Fe₄NiPt(110) surface (Pmmm), slab thickness = 8.3 Å
functional: HSE12s
E_vac − EF: 4.57 eV

CdZn₂₆ (C2/m)
functional: r2SCAN+D3(BJ)+SOC
near-Fermi-level density of states (DOS, window half-width ≈ 0.4 eV): 0.191 states/eV per atom

Al₅CuHf (P4/mmm), neutral Hf-site vacancy, 28 atoms per supercell
functional: r2SCAN meta-GGA
average outward relaxation of the first-neighbor shell around the defect: -0.073 Å
largest atomic shift in the host crystal: 0.083 Å

In₂Rh₂Sn, film, in (10-10) orientation,, thickness ≈ 8 Å, indices referred to the ordered cell
functional: DFT (PBEsol)
theoretical band gap Eg: 0.00 eV

CuNb₆Ni(100) surface (I4/mmm), slab thickness = 9.3 Å
functional: r2SCAN+rVV10
E_vac − EF: 4.51 eV

wurtzite-derived N₃PZn₂, Se on the P site, 1/6 substitution
functional: r2SCAN meta-GGA
net spin magnetic moment per cell: 1 μ_B
maximum local spin moment: 0.384 μ_B

LaCuGa (P-62m), (10-10) surface, 6.1 Å film
functional: r2SCAN+SOC
E_vac − EF: 2.55 eV

BiMgZn, ultrathin sheet
functional: DFT-LDA
E_vac − EF: 3.96 eV